Calculated properties

## Cd$_4$SnSe$_4$Te [R3m]
LDA results
density of states within about 0.2 eV of the Fermi energy: 0.135 states/eV per atom

## Mo$_2$Hf$_2$C$_3$ [R$\bar{3}$m]
LDA results
density of states within about 0.2 eV of the Fermi energy: 0.479 states/eV per atom

## MoWNbS$_6$ [P3m1]
r2SCAN+SOC results
density of states within about 0.2 eV of the Fermi energy: 0.291 states/eV per atom

## cubic perovskite NbSrO$_3$ [Pm$\bar{3}$m], (001) biaxial strain, ε = +1%
TPSS results
density of states within about 0.2 eV of the Fermi energy: 0.246 states/eV per atom

## TaZr$_5$Ge$_4$ [P4/m], (001) biaxial strain, ε = +2%
r2SCAN results
remark: doubtful: the k-mesh, or the interpolation on it, may be too coarse
density of states within about 0.2 eV of the Fermi energy: 0.631 states/eV per atom

## CeNi [Cmcm], -0.5% uniaxial strain along [010]
PBEsol+SOC results
density of states within about 0.2 eV of the Fermi energy: 2.692 states/eV per atom
⟨v$_F$⟩: 1.216 10⁵ m/s

## BiPbAu [P3m1], (0001) biaxial strain, ε = +1%
HSE06 results
density of states within about 0.2 eV of the Fermi energy: 0.344 states/eV per atom
⟨v$_F$⟩: 9.542 10⁵ m/s

## Ti$_2$Zr$_2$CN$_3$ [R3m], [0001] axis strained uniaxially by -1.2%
r2SCAN results
density of states within about 0.2 eV of the Fermi energy: 0.342 states/eV per atom
energy difference ΔE with respect to the unstrained lattice: 2.060 meV atom⁻¹
applied uniaxial stress (σ > 0 for tension): -4.768 GPa

## Y3Zn4Al2 [C2/m]
PBEsol results
density of states within about 0.2 eV of the Fermi energy: 0.653 states/eV per atom

## Al$_2$Au$_2$C$_3$ [R3m], pressure: 3 GPa
LDA results
density of states within about 0.2 eV of the Fermi energy: 0.400 states/eV per atom

## WTiO$_5$ [Amm2]
r2SCAN results
density of states within about 0.2 eV of the Fermi energy: 0.081 states/eV per atom

## Al$_3$S$_4$ [C2/m]
r2SCAN results
density of states within about 0.2 eV of the Fermi energy: 0.159 states/eV per atom

## Ni$_5$Ru$_4$ [I4/mmm], at the lattice parameters of Ru$_4$Ir$_5$
r2SCAN+rVV10 results
density of states within about 0.2 eV of the Fermi energy: 1.210 states/eV per atom
spin polarization ratio near the Fermi energy: -4.73 %
maximum atom-resolved spin moment: 0.886 μ_B

## WFeNi6 [P4/mmm], at 7.5 GPa
PBEsol results
density of states within about 0.2 eV of the Fermi energy: 1.189 states/eV per atom
spin polarization ratio near the Fermi energy: -41.64 %
maximum atom-resolved spin moment: 2.897 μ_B
MCA energy (positive for easy-axis anisotropy): 0.063 meV atom⁻¹
K$_{MCA}$ (> 0 for an easy axis): 0.942 MJ/m³
orbital magnetic moment of the most magnetic element: 0.069 μ_B

## Pd2CuSn [Fm-3m], on the lattice of Ni2CuSn
AM05 results
density of states within about 0.2 eV of the Fermi energy: 0.324 states/eV per atom
⟨v$_F$⟩: 10.34 10⁵ m/s

## ScFeC2 [Amm2], -0.8% biaxial strain in the (001) plane
HISS results
density of states within about 0.2 eV of the Fermi energy: 0.231 states/eV per atom
spin polarization ratio near the Fermi energy: -42.79 %
maximum atom-resolved spin moment: 1.973 μ_B